We ran PBE on tetragonal GaVWO6 (gallium vanadium tungsten oxide) (P42nm) and found that its E_form is -2.06 eV/atom.